r2SCAN+U shifted to the HSE06 gap predicts that CoLi$_{6}$OF$_{6}$ (C2/m, monoclinic) has an index of refraction for 589 nm light polarized perpendicular to the bc-plane of 1.47, a RI at 589 nm (along c) of 1.56 and a n (E ∥ b, λ = 589 nm) of 1.57.
r2SCAN+rVV10 shifted to the HSE06 gap predicts that C10H8ClMnN3O2 (P-1) has a refractive index n at 41° from [010] (λ = 589 nm) of 1.57, a n (λ = 589 nm, E at 33° to c) of 1.81 and a refractive index for 589 nm light polarised at an angle of 48° to the a-axis of 1.96.
r2SCAN+rVV10 shifted to the HSE06 gap predicts that NH$_{4}$OCl (P2$_{1}$/c, monoclinic) has a refractive index for 589 nm light polarised at an angle of 20° to the a-axis of 1.64, a n (λ = 589 nm, E at 11° to c) of 1.67 and a n (E ∥ b, λ = 589 nm) of 1.69.
r2SCAN+rVV10 shifted to the HSE06 gap predicts that C$_{14}$H$_{8}$Cl$_{2}$CuO$_{4}$ (P2$_{1}$/c, monoclinic) has a n (E ∥ b, λ = 589 nm) of 1.79, a n (λ = 589 nm, E at 37° to c) of 1.99 and a refractive index for 589 nm light polarised at an angle of 23° to the a-axis of 2.18.
r2SCAN shifted to the HSE06 gap + SOC predicts that Na3Sr3Bi2P (P-62m) has a refractive index for 589 nm light polarised normal to the c axis of 3.84 and a RI at 589 nm (along c) of 3.27.
r2SCAN+rVV10 shifted to the HSE06 gap gives NaCu2ZrCl8 (P-1) a n (λ = 589 nm, E at 45° to c) of 1.69, a refractive index n at 35° from [010] (λ = 589 nm) of 1.92 and a refractive index for 589 nm light polarised at an angle of 22° to the a-axis of 2.00.
r2SCAN+rVV10 shifted to the HSE06 gap gives the aluminum zirconium bromide AlZrBr$_{7}$ (Pc, monoclinic) a n (λ = 589 nm, E at 29° to c) of 1.88, a refractive index for 589 nm light polarised at an angle of 29° to the a-axis of 1.93 and a n (E ∥ b, λ = 589 nm) of 1.94.
r2SCAN shifted to the HSE06 gap + SOC gives the potassium calcium bismuth bromide KCaBiBr$_{6}$ (P$\bar{3}$1c, trigonal) a refractive index for 589 nm light polarised normal to the c axis of 2.07 and a RI at 589 nm (along c) of 2.04.
r2SCAN+rVV10 shifted to the HSE06 gap predicts that HfSe$_{2}$S (P2$_{1}$/m, monoclinic) has a n(589 nm, E ⊥ ab) of 2.92, a n (E ∥ b, λ = 589 nm) of 3.14 and a refractive index at 589 nm for light polarized along a of 4.30.
r2SCAN shifted to the HSE06 gap gives the cadmium beryllium selenide CdBeSe$_{2}$ (Pmn2$_{1}$, orthorhombic) a refractive index at 589 nm for light polarized along a of 2.55, a n (E ∥ b, λ = 589 nm) of 2.67 and a RI at 589 nm (along c) of 2.59.
r2SCAN shifted to the HSE06 gap gives MgK$_{2}$Cl$_{3}$F (Immm, orthorhombic) a refractive index at 589 nm for light polarized along a of 1.57, a n (E ∥ b, λ = 589 nm) of 1.62 and a RI at 589 nm (along c) of 1.61.
r2SCAN+U shifted to the HSE06 gap predicts that the lithium cerium fluoride LiCeF$_{4}$ (I4$_{1}$/a, tetragonal) has a refractive index for 589 nm light polarised normal to the c axis of 1.48 and a RI at 589 nm (along c) of 1.51.